Computed values

Compound & Symmetry & Case & Theory & Remark & ν at 50% cumulative κ$_{L}$ [THz] & Phonon mean free path Λ corresponding to a normalized cumulative thermal conductivity of 50% [nm] \\
\hline
3C-silicon carbide & F$\bar{4}$3m & vanadium-on-C substitution, q = +1, spin moment 2 μB, V relaxed off-site into an interstitial-vacancy-like configuration, defect density 1e20 cm⁻³, T = 300 K, RTA without phonon-carrier scattering & PBEsol (partly with r2SCAN force constants) + T-matrix and Boltzmann transport & the same calculation in r2SCAN missed its lab check on dopants that give free carriers; the defect's scattering is probably a little low; leaves out scattering by the defect's spin or reorientation; may not be converged in the phonon mesh; sensitive to a small gap between the defect's levels & 1.8 & 2400 \\